Computed values

Crystal	System	Theory	Remark	Result
the gas-phase reaction Ru(cyclo[CHCHCHCHN])(EtCp) + Si(OH)3(Si(OH)3) → Ru(cyclo[CHCHCHCHN])(Si(OH)3) + Si(OH)3(cyclo[C(CH2CH3)CHCHCHCH])	second reactant: a molecular model of an oxygen vacancy, which is an Si-Si bond; surface modeled: silica	transition-state theory with Eckart tunneling on PW6B95-D3(BJ)//ωB97X-D3(BJ)	not checked against measurements; in ωB97M-V at 300 °C it's limited by the products' separation, so only an upper bound; the new group bends back onto the metal, which a surface may not allow	log10 of the rate constant in cm³ molecule⁻¹ s⁻¹ (100 °C, high-pressure limit) -49.8; log10 of the rate constant in cm³ molecule⁻¹ s⁻¹ (200 °C, high-pressure limit) -41.0; log10 of the rate constant in cm³ molecule⁻¹ s⁻¹ (300 °C, high-pressure limit) -35.4; log10 of the rate constant in cm³ molecule⁻¹ s⁻¹ (400 °C, high-pressure limit) -31.4
reaction Zr(C2H5)Cp2Cl* → Zr(C2H4)Cp2Cl* + H* on Al-terminated D023-ZrAl3(110)	-	optB88-vdW//rev-vdW-DF2	the same calculation in rev-vdW-DF2 missed its lab check	activation barrier from the adsorbed reactant 0.99 eV